Calculated properties

formula & space group & system & theory & remark & mean density of states in a window of roughly ±0.4 eV centred on E$_F$ [states/eV per atom] \\
\hline
Sc$_3$Se & P1 & point defect v$_{\mathrm{Sc}}^{0}$ (14-fold site), 32-atom cell & r2SCAN & - & 1.086 \\
Ca$_2$Mg$_3$Pd & R-3m & - & r2SCAN & - & 0.583 \\
NbIr3 & Pm-3m & Mg substituting for Ir, 2.08% Mg & PBEsol & - & 0.424 \\
SrPdZnGa & R3m & point defect Hf$_{\mathrm{Sr}}$, 1 in 8 & HSE06 & - & 0.359 \\
Ti$_6$CoGa$_2$ & P-62m & point defect Mn$_{\mathrm{Ti}}$ (14-fold site), 16.7% Mn & r2SCAN & doubtful: a missing or small moment may come from starting with too little spin, or none & 0.897 \\
Hf$_2$IrAl$_3$ & P6$_3$/mmc & point defect Pt$_{\mathrm{Ir}}$, 1 in 6 & vdW-DF & - & 0.811 \\
Sc$_7$WSi$_{16}$ & P-1 & close pair & HSE06 & - & 0.259 \\
Hf2Ti2N3 & P-1 & - & r²SCAN+SOC & - & 0.415 \\